Compound & Symmetry & Case & Functional & Remark & Result \\
\hline
β-ZrF4 (100) facet & - & reaction Zr* + 4 F* + 3 Htfac(g) → Zr vacancy + ZrF(tfac)3(g) + 3 HF(g) (tfac = trifluoroacetylacetonate) at a top Zr atom (originally bonded to 6 F), 1.54 nm² cell & ωB97M-V//r2SCAN+rVV10 & r2SCAN+rVV10 missed its lab check on which materials etch & energy change of the overall reaction per etched atom 2.93 eV \\
stibnite Sb2S3 & Pnma & Mg on Sb's site, on the 4c site with 6 S neighbours at a mean 2.84 Å & DD-RSH-CAM & - & d_min(Mg–S), q = +1 2.47 Å; off-centre displacement of the Mg atom at charge +1 0.81 Å; d_min(Mg–S), q = -1 2.47 Å; off-centre displacement of the Mg atom at charge -1 0.34 Å \\
ZB gallium arsenide & - & B_Ga–Cu_Ga center, charge -1, Cs symmetry, local vibrational mode: the 3rd highest of 3 & DFT (r2SCAN) & a nearby empty level may soften the modes too much & vibrational frequency in the harmonic approximation 473 cm^-1; harmonic vibrational frequency (64-site supercell, single k-point) 463 cm^-1; ω_harm (defect B: ¹¹B → ¹⁰B) 495 cm^-1 \\
α-cristobalite SiO2(101) with 4.9 NH2 per nm² & - & band of the antisymmetric N-H stretch of NH2 bonded to Si (2 modes per cell) at the reacting site after the step N-H* + HfCl4 → N-HfCl3* + HCl, 1.6 nm² cell & DFT (PBEsol) & not checked against measurements; one of several forms of this termination; the product may have lower forms; rough, from few k-points & in-plane infrared intensity I_x + I_y per cell 120 km/mol \\
Zn2SnO4 (P4122) doped with 1.5×10^21 cm^-3 Sb on Sn sites (12.5% substitution) & - & periodic array of neutral dopants, at the undoped r2SCAN lattice, no spin-orbit coupling & HSE06 on r2SCAN geometries & not checked against measurements & number of free electrons donated by each dopant atom 1; theoretical band gap E_g of the undoped host 3.226 eV \\
an extra W atom in organosilicate glass (SiCOH) with two methyl groups to three Si & - & charge +2, mean over cells' lowest sites & DFT (r2SCAN) & the glass is a bond-switching model & Bader charge of W 1.93 e; total magnetic moment 2 Bohr magnetons \\
V_O + 2 Cl near the a-SiO2/a-InGaZnO4 interface & - & 1.3 Å into the amorphous InGaZnO4 from interface 1 & HISS & one site in one model; shallow levels aren't counted; includes a wider rearrangement of the stack; its depth differs with its charge & thermodynamically stable charge state with E_F at the valence band maximum of amorphous InGaZnO4 2 e; defect charge state with the Fermi level at the conduction band edge of amorphous InGaZnO4 0.00 e \\
Si-C bond cleavage of the SiF3-CH2OH cluster by F⁻ in aqueous solution (pristine or plasma-exposed low-k film model) & - & 3 further explicit waters, etchant at 1 mol/L, associative path & LC-ωPBE-D3(BJ)/SMD//B3LYP-D4 & this method missed its lab check & Gibbs free energy of activation ΔG‡ at 25 °C for the greatest climb from the reactants or any previously reached minimum 123.6 kJ/mol; common logarithm of the transition-state theory (TST) rate per bond per second in 1 molar etchant at 25 °C -8.9 \\